Calculated properties

Within Boltzmann equation in PET-MAD, on a structure that the potential relaxed and DFT didn't, with Al's mass set to 58.9, Al2CaO4 (P21/m) (temperature: 300, mass of: Al, mass: 58.9) is found to have a mean phonon thermal conductivity at 300 K from ML-potential Boltzmann transport with mass substitution on one element of 13.28 W/mK, a largest principal value of the MLIP-BTE lattice thermal conductivity tensor at 300 K after mass substitution on one element of 14.88 W/mK, a Boltzmann-transport lattice thermal conductivity κl along the poorest-conducting direction at 300 K from a machine-learned force field after mass substitution on one element of 10.37 W/mK, a ratio of κph along the most conductive direction to that along the least conductive at 300 K with one element assigned a different mass (Boltzmann transport, ML force field) of 1.43, an average isotopically pure lattice thermal conductivity at 300 K (BTE, machine-learning potential, atomic mass of one element changed) of 13.33 W/mK and a mean relative phonon linewidth at 300 K (BTE, machine-learning potential, one element's mass changed) of 1.69 %.
Within Boltzmann equation in PET-MAD, on a structure that the potential relaxed and DFT didn't, with Ac's mass set to 144, LaAl2AcO6 (Fm-3m) (temperature: 300, grain: 20, mass of: Ac, mass: 144.0) is found to have a mean phonon thermal conductivity at 300 K from ML-potential Boltzmann transport with mass substitution on one element of 10.43 W/mK, a largest principal value of the MLIP-BTE lattice thermal conductivity tensor at 300 K after mass substitution on one element of 10.43 W/mK, a Boltzmann-transport lattice thermal conductivity κl along the poorest-conducting direction at 300 K from a machine-learned force field after mass substitution on one element of 10.43 W/mK, a ratio of κph along the most conductive direction to that along the least conductive at 300 K with one element assigned a different mass (Boltzmann transport, ML force field) of 1.00, an average isotopically pure lattice thermal conductivity at 300 K (BTE, machine-learning potential, atomic mass of one element changed) of 10.73 W/mK and a mean relative phonon linewidth at 300 K (BTE, machine-learning potential, one element's mass changed) of 1.90 %.
Within Boltzmann equation in PET-MAD, on a structure that the potential relaxed and DFT didn't, with Sn's mass set to 178.5, SnHfO4 (Cmmm) (temperature: 300, grain: 20, mass of: Sn, mass: 178.5) is found to have a mean phonon thermal conductivity at 300 K from ML-potential Boltzmann transport with mass substitution on one element of 32.50 W/mK, a largest principal value of the MLIP-BTE lattice thermal conductivity tensor at 300 K after mass substitution on one element of 43.78 W/mK, a Boltzmann-transport lattice thermal conductivity κl along the poorest-conducting direction at 300 K from a machine-learned force field after mass substitution on one element of 26.67 W/mK, a ratio of κph along the most conductive direction to that along the least conductive at 300 K with one element assigned a different mass (Boltzmann transport, ML force field) of 1.64, an average isotopically pure lattice thermal conductivity at 300 K (BTE, machine-learning potential, atomic mass of one element changed) of 33.51 W/mK and a mean relative phonon linewidth at 300 K (BTE, machine-learning potential, one element's mass changed) of 1.00 %.
PtLaSbO6 (P312) (temperature: 300, mass of: Sb, mass: 180.9) was studied in Boltzmann equation in PET-MAD, on a structure that the potential relaxed and DFT didn't, with Sb's mass set to 180.9, where its mean phonon thermal conductivity at 300 K from ML-potential Boltzmann transport with mass substitution on one element equals 6.76 W/mK, its largest principal value of the MLIP-BTE lattice thermal conductivity tensor at 300 K after mass substitution on one element equals 7.62 W/mK, its Boltzmann-transport lattice thermal conductivity κl along the poorest-conducting direction at 300 K from a machine-learned force field after mass substitution on one element equals 5.05 W/mK, its ratio of κph along the most conductive direction to that along the least conductive at 300 K with one element assigned a different mass (Boltzmann transport, ML force field) equals 1.51, its average isotopically pure lattice thermal conductivity at 300 K (BTE, machine-learning potential, atomic mass of one element changed) equals 6.78 W/mK and its mean relative phonon linewidth at 300 K (BTE, machine-learning potential, one element's mass changed) equals 1.09 %.